Simulation summary

Within r²SCAN+rVV10, a surface Si atom (bonded to 3 Si, and to C of the adsorbate; 0.1 Å above the adsorbate-free surface's top heavy atom) beside reacted C2H4 (turned into C2H5 (with H from the slab, on Si)) on (110) face of silicon whose topmost atoms each carry a single hydrogen atom (0.80 nm⁻² coverage) (remark: other products may be lower) is found to have a shortest Si–Si bond of 2.35 Å, a length of the longest silicon–silicon bond of 2.37 Å and a Si–C bond length to the adsorbate of 1.90 Å.